According to DD-PBE0 on HSE06 geometries, the N–Y complex (Nᵢ–Y_Al) in wurtzite AlN (charge +1, spin 1, about C1 symmetry, nucleus: Al with 4 N at 1.81 to 1.86 Å, 1.81 Å from the atom with the most spin) (remark: the isotropic part lacks core polarization) has an isotropic ²⁷Al hyperfine coupling a of 9.70 MHz and an axial ²⁷Al hyperfine coupling b (A∥ = a + 2b) of 3.99 MHz. At the HSE06 level, N on O's site next to Zr on Al's site in α-Al2O3 (R-3c) (charge -1, spin 1/2, about C1 symmetry, nucleus: Al with 6 O at 1.84 to 2.00 Å, 3.47 Å from the atom with the most spin) (remark: the isotropic part lacks core polarization) shows an isotropic ²⁷Al hyperfine coupling a of 25.3 MHz and an axial ²⁷Al hyperfine coupling b (A∥ = a + 2b) of 1.37 MHz.